Computed values

| Compound | Space group | System | Method | Remark | Result | lab value |
|---|---|---|---|---|---|---|
| tetragonal Cs<sub>2</sub>TeF<sub>4</sub>Cl<sub>2</sub> | I4/mmm | - | SG4 | - | mean electronic relative permittivity 2.352; long-wavelength refractive index (mean over directions) 1.534; birefringence (extraordinary less ordinary index) 0.152 | - |
| SnSi3S8 | P-4 | - | PBEsol | - | mean electronic relative permittivity 5.693; mean lattice thermal conductivity at 300 K 3.746 W/(m K); lattice thermal conductivity across the c axis at 300 K 3.939 W/(m K); lattice thermal conductivity along the c axis at 300 K 3.359 W/(m K); mean lattice thermal conductivity at 300 K with a single isotope of each element 3.791 W/(m K); long-wavelength refractive index (mean over directions) 2.386 | - |
| BaSrMg2SeS3 | Pmm2 | - | r2SCAN | - | mean electronic relative permittivity 4.673; long-wavelength refractive index (mean over directions) 2.162 | - |
| monoclinic CsKAuP | P2<sub>1</sub>/m | - | AK13 | - | mean electronic relative permittivity 4.955; long-wavelength refractive index (mean over directions) 2.226 | - |
| monoclinic ordered GeSe<sub>0.75</sub>S<sub>0.25</sub> | Cm | - | PBEsol | doubtful | mean electronic relative permittivity 10.60; long-wavelength refractive index (mean over directions) 3.255 | - |
| spinel Zn<sub>2</sub>SiO<sub>4</sub> | - | - | PBEsol | - | mean electronic relative permittivity 4.021; long-wavelength refractive index (mean over directions) 2.005; birefringence (extraordinary less ordinary index) 0.000 | Zn2SiO4 (rhombohedral, R-3): size of the birefringence 0.02; Zn2SiO4 (willemite): refractive index 1.691 (natural mineral) |
| triclinic Rb<sub>2</sub>Na<sub>2</sub>ZrS<sub>3</sub>Se | P1 | - | SG4 | - | mean electronic relative permittivity 3.100; long-wavelength refractive index (mean over directions) 1.761 | - |
| Na4LiInO4 | C2 | - | PBEsol | doubtful | mean electronic relative permittivity 3.651; long-wavelength refractive index (mean over directions) 1.911 | - |
| monoclinic InTaO<sub>4</sub> | - | - | PBEsol | - | mean electronic relative permittivity 4.954; long-wavelength refractive index (mean over directions) 2.226 | - |
| monoclinic Li<sub>2</sub>YSbTe<sub>4</sub> | P2/m | - | r2SCAN | - | mean electronic relative permittivity 11.04; long-wavelength refractive index (mean over directions) 3.323 | - |
| cubic NbRhPb | F-43m | - | PBEsol | doubtful | mean electronic relative permittivity 25.73; mean lattice thermal conductivity at 300 K 12.16 W/(m K); mean lattice thermal conductivity at 300 K with a single isotope of each element 12.20 W/(m K); long-wavelength refractive index (mean over directions) 5.072 | - |
| Ba2MgMoO6 | Fm-3m | - | r2SCAN | - | mean electronic relative permittivity 4.528; long-wavelength refractive index (mean over directions) 2.128; birefringence (extraordinary less ordinary index) 0.000 | - |
| monoclinic PbHfO<sub>3</sub> | Cm | - | r2SCAN | - | mean electronic relative permittivity 5.426; long-wavelength refractive index (mean over directions) 2.329 | - |
| monoclinic La<sub>4</sub>N<sub>2</sub>S<sub>3</sub> | C2/c | uniaxial strain ε = +1.5% along [010] | r2SCAN+D3(BJ)-ATM | - | mean electronic relative permittivity 6.312; long-wavelength refractive index (mean over directions) 2.512 | - |
| orthorhombic InSnF<sub>5</sub> | Immm | - | r2SCAN | - | mean electronic relative permittivity 2.587; long-wavelength refractive index (mean over directions) 1.609 | - |
| KRb3Pt2H4 | P-4m2 | -2.4% uniaxial strain along [100] | r2SCAN+D3(BJ) | - | mean electronic relative permittivity 3.232; long-wavelength refractive index (mean over directions) 1.798 | - |
| trigonal RbTlHfF<sub>6</sub> | P312 | cell parameters taken from CsTlHfF<sub>6</sub> | r2SCAN | - | mean electronic relative permittivity 2.022; long-wavelength refractive index (mean over directions) 1.422; birefringence (extraordinary less ordinary index) -0.080 | - |
| monoclinic BaSr<sub>4</sub>N<sub>2</sub>Te<sub>2</sub> | C2/m | - | PBEsol | doubtful | mean electronic relative permittivity 6.944; long-wavelength refractive index (mean over directions) 2.635 | - |
| cubic NbCoSi | F-43m | uniaxial strain ε = +1.5% along [111] | PBEsol | doubtful | mean electronic relative permittivity 22.63; mean lattice thermal conductivity at 300 K 36.27 W/(m K); lattice thermal conductivity across the c axis at 300 K 36.64 W/(m K); lattice thermal conductivity along the c axis at 300 K 35.54 W/(m K); mean lattice thermal conductivity at 300 K with a single isotope of each element 36.48 W/(m K); long-wavelength refractive index (mean over directions) 4.757 | - |
| PbCO2Cl | C2/m | -2% biaxial strain in the (010) plane | SOGGA | - | mean electronic relative permittivity 4.771; long-wavelength refractive index (mean over directions) 2.184 | - |
| tetragonal MgAg<sub>2</sub>GeS<sub>4</sub> | I-4 | - | PBEsol | doubtful | mean electronic relative permittivity 6.988; mean lattice thermal conductivity at 300 K 0.920 W/(m K); lattice thermal conductivity across the c axis at 300 K 0.959 W/(m K); lattice thermal conductivity along the c axis at 300 K 0.842 W/(m K); mean lattice thermal conductivity at 300 K with a single isotope of each element 0.924 W/(m K); long-wavelength refractive index (mean over directions) 2.643 | - |
| Ti2PtNiGe2 | R3m | +2% uniaxial strain along [0001] | PBEsol | doubtful | mean electronic relative permittivity 21.20; long-wavelength refractive index (mean over directions) 4.604 | - |
| monoclinic Al<sub>4</sub>GeO<sub>8</sub> | C2/m | - | r2SCAN+D3(BJ)-ATM | - | mean electronic relative permittivity 3.028; long-wavelength refractive index (mean over directions) 1.740 | - |
| HfZrGe2O8 | I-4m2 | - | r2SCAN+D3(BJ) | - | mean electronic relative permittivity 4.075; long-wavelength refractive index (mean over directions) 2.019; birefringence (extraordinary less ordinary index) 0.096 | - |